Task: estimate the GGA-PBEsol result for cleavage along a (0001) plane decorated with H interstitials in Co (cobalt) (P6_3/mmc) (38.25 H per nm² or 2 per primitive cell of the plane, neutral cell, cut between atomic planes 1.98 Å apart).
Answer: largest site magnetic moment with the two halves pulled rigidly apart by 0.25 Å 1.65 μ_B, largest site magnetic moment with the two halves pulled rigidly apart by 0.45 Å 1.65 μ_B, largest site magnetic moment with the two halves pulled rigidly apart by 0.65 Å 1.65 μ_B, largest site magnetic moment with the two halves pulled rigidly apart by 0.9 Å 1.65 μ_B, largest site magnetic moment with the two halves pulled rigidly apart by 1.4 Å 1.64 μ_B and largest site magnetic moment with the two halves pulled rigidly apart by 2.2 Å 1.65 μ_B